r2SCAN meta-GGA run on BGeLiO4 (space group I-4, tetragonal) finished: powder SHG coefficient = 1.57 pm/V, maximum second-order NLO coefficient d for co-polarized fundamental and SH waves = 2.14 pm/V, Miller δ = 0.239 pm/V
HSE06 + spin-orbit coupling run on Ag2BiLaS4 (space group P2/m, monoclinic), mobile holes (h⁺) finished: Seebeck coefficient at 900 K and a carrier concentration of 1e+18 cm⁻³ = 652 μV/K, Seebeck coefficient at 900 K and a carrier concentration of 1e+19 cm⁻³ = 475 μV/K, Seebeck coefficient at 900 K and a carrier concentration of 1e+20 cm⁻³ = 282 μV/K, Seebeck coefficient at 900 K and a carrier concentration of 1e+21 cm⁻³ = 102 μV/K